DFT results

Within r2SCAN+U, CsCuF3 (I4/mcm) is found to have a net moment of 0.00 μB/atom.